Simulation summary

With MACE-MPA-0 (machine-learned potential), we obtain for monoclinic Ni$_{2}$Cu$_{3}$AlIn$_{4}$ in Cm a V/N of 16.4 A^3/atom.
With SevenNet-l3i5 (machine-learned potential), we obtain for oxygen-site phosphorus (P$_{\mathrm{O}}$) (site 3 of 4) in orthorhombic La$_{3}$AlO$_{6}$ in Cmc2$_{1}$ (1 in 24) a substitution energy of 5.97 eV.
Calculations on a (101)-oriented tetragonal Pd$_{3}$ZnIn$_{2}$ surface in P4/mmm (12.0 Å film) with DFT-r2SCAN yield a mean nearest-neighbour distance of 2.658 Å, a vertical distance between the film's topmost and bottommost nuclei of 11.20 Å and a shortest interatomic contact of 2.515 Å.
With v2-sregTM, we obtain for a (110)-oriented tetragonal Hf$_{2}$MnIn surface in P4/mmm (8.9 Å film) a near-Fermi-level density of states (DOS, window half-width ≈ 0.2 eV) of 0.682 states/eV per atom.
With DFT-r2SCAN, we obtain for a (100)-oriented surface of monoclinic sodium cyanamide (Na$_{2}$CN$_{2}$) in C2/m (11.8 Å film) a surface energy σ of 0.68 J/m².
Calculations on the (110) surface of Cu2ZnGeS2Se2 in Pmn21 (10.0 Å film) with DFT-r2SCAN yield an ionization potential (IP) of 5.04 eV.
Calculations on gadolinium-site strontium (Sr$_{\mathrm{Gd}}$) in zircon-type gadolinium vanadate (1 in 6) with vdW-DF2 yield a total spin magnetic moment of the cell of 34.01 μ_B and a largest local magnetic moment (spin contribution) of 6.755 μ_B.
With r²SCAN+SOC, we obtain for the (101) surface of La2Sb in P4/nmm (8.2 Å film) (remark: doubtful: it includes the strain energy of another functional's geometry) a surface energy σ of 0.96 J/m².
With DFT-HSE06, we obtain for a (100)-oriented orthorhombic PbCdSnTe$_{3}$ surface in Imm2 (6.6 Å film) a work function of 4.48 eV.
Calculations on a neutral strontium-on-bismuth antisite (Sr$_{\mathrm{Bi}}$) in hexagonal Sr$_{6}$PtBi$_{2}$ in P-62m (27-atom cell) with DFT-PBEsol yield a near-Fermi-level density of states (DOS, window half-width ≈ 0.4 eV) of 0.726 states/eV per atom.
With LAK, we obtain for orthorhombic TiVN in Cmmm (remark: doubtful: it includes the strain energy of another functional's geometry) an energy of mixing ΔE$_{mix}$ (reference states: Ti$_{2}$N and V$_{2}$N, both in space group P42/mnm) of -1.013 meV atom⁻¹.
Calculations on monoclinic La$_{2}$Cd$_{3}$Ga$_{2}$ in C2/m with SevenNet-0 (machine-learned potential) yield an E$_{form}$ of -0.46 eV/atom.
With DFT-r2SCAN, we obtain for manganese-site vanadium in tetragonal TiMnO$_{4}$ in I-4m2 (1 in 5) an a-axis length of 3.756 Å, a c-axis lattice parameter of 9.334 Å, an average of the 6 shortest interatomic distances from the doping site of 1.883 Å and a relative change in volume per atom of 0.828 %.
With DFT-r2SCAN, we obtain for a neutral Nb vacancy (site 1 of 3) in Hf2TaNb3N6 in P3m1 (48-atom cell) an average outward displacement of the defect's nearest neighbors of 0.061 Å and a largest displacement magnitude among host-lattice atoms of 0.101 Å.
Calculations on a 2D sheet of monoclinic Ca$_{2}$CdI$_{6}$ in C2/m (3 layers) with HSE06+D3 yield a mean nearest-neighbour distance of 3.072 Å, a thickness d from the bottommost to the topmost atom of 17.78 Å and an average interlayer spacing of 7.096 Å.
Calculations on a 2D sheet of ordered Hf$_{0.5}$Zr$_{0.5}$S$_{2}$ with r²SCAN+D3(BJ)-ATM yield an ionization potential (IP) of 6.77 eV.
With DFT-PBEsol, we obtain for a neutral Ta-on-Ir antisite in MgTaIr2 in P4/mmm (32-atom cell) a near-Fermi-level density of states (DOS, window half-width ≈ 0.4 eV) of 0.598 states/eV per atom.
With rVV10, we obtain for CrSeBr in P3m1 an a-axis length of 3.655 Å, a c-axis lattice parameter of 6.110 Å, a crystal density of 4.953 g/cm³, a mean nearest-neighbour distance of 2.554 Å and an average interlayer spacing of 6.109 Å.
With DFT-PBEsol, we obtain for a neutral Ta-on-Hf antisite (site 2 of 2) in a sheet of Hf3TaSe8 (36-atom cell) a near-Fermi-level density of states (DOS, window half-width ≈ 0.4 eV) of 0.299 states/eV per atom.
Calculations on a sheet of CrOCl in Pmmn (2 layers) with r²SCAN+rVV10 yield a cleavage energy of 0.25 J/m².
Calculations on the (110) surface of MgRhCuSn in F-43m (8.9 Å film) with vdW-DF-cx yield a near-Fermi-level density of states (DOS, window half-width ≈ 0.2 eV) of 0.419 states/eV per atom.
With DFT-HSE06, we obtain for a (11-20)-oriented hexagonal CrMo$_{2}$CN$_{2}$ surface in P-6m2 (5.6 Å film) a work function of 4.62 eV.
Calculations on tetragonal LaRuFeSi$_{2}$ in I-4m2 with DFT-PBEsol yield a minimum optical phonon frequency ω$_{min}$ at the Γ point (imaginary modes negative) of 137.4 1/cm.
Calculations on trigonal TlMnSbI$_{6}$ in P312 with SevenNet-0 (machine-learned potential) (remark: without LO-TO splitting) yield a highest Γ-point phonon frequency of 130 1/cm.